DFT results

CsPbCoH₆ in No. 8
functional: HSE06 hybrid DFT
computed electronic band gap: 2.82 eV

MnBr3 in R-3, spins ferromagnetic
functional: DFT-LDA
mean atomic volume: 24.5 Å³/atom

InAl₇N₂P₆ in No. 25, -1.2% uniaxial strain along [010]
functional: DFT (PBEsol)
computed electronic band gap: 0.00 eV

Ta₂Sn₃S₂Se₈ in No. 156
functional: HSE06 hybrid DFT
remark: doubtful: it includes the strain energy of another functional's geometry
formation energy per atom: -0.55 eV per atom

CdZnSSe in P63mc, +1% biaxial strain in the (10-10) plane
functional: PET-OMAD-S+D3(BJ) (machine-learned potential)
E(ε) − E(0): 1.304 meV/atom
mean in-plane stress σ_∥ (positive = tensile): 0.928 GPa

MnAl₂ in No. 123
functional: DFT (PBEsol)
formation energy per atom: -0.18 eV per atom

La₂Ir₃CuZn₄ in No. 115
functional: DFT (PBEsol)
lowest q = 0 optical phonon frequency ν_opt (minus sign if imaginary): 44.25 cm⁻¹

Cd₄GeSiO₈ in No. 10, +2.4% biaxial strain in the (010) plane, other dimensions held
functional: rev-vdW-DF2
remark: doubtful
harmonic average of the effective mass of holes over crystal directions: 4.149 m0

ScGaAlN₃ in No. 156, +5.4% shear strain between [0001] and [11-20]
functional: DFT (PBEsol)
⟨d_NN⟩: 2.063 angstrom
minimum first-shell coordination distance d_min of Sc: 2.150 angstrom
longest Sc–X distance (X = first-shell neighbor): 2.221 angstrom

AgCu3Se2 in C2/m
functional: HSE06 hybrid DFT
remark: doubtful: it includes the strain energy of another functional's geometry
formation energy per atom: -0.18 eV per atom

C₆H₂₂F₄N₂Sn in No. 2
functional: r2SCAN+D3(BJ)
computed minimum direct energy gap: 5.542 eV

CaMnAsH in No. 129, at 10 GPa
functional: HSE06 hybrid DFT
computed electronic band gap: 0.00 eV

YCuS2 in C2/m
functional: OFR2
remark: doubtful: it includes the strain energy of another functional's geometry
formation energy per atom: -1.52 eV per atom

C₁₀H₂₄Cu₂N₄O₈ in No. 2, at 4 GPa
functional: r2SCAN+D3(BJ)
remark: not the ground state; doubtful: two programs disagree under rVV10
b-axis lattice constant: 7.920 angstrom
unit-cell parameter c: 7.759 angstrom

Pd8Ni3Pt in P1, +0.8% uniaxial strain along [100]
functional: DFT (PBEsol)
computed electronic band gap: 0.00 eV

Zr₂HgAl in No. 139
functional: r2SCAN meta-GGA
formation energy per atom: -0.35 eV per atom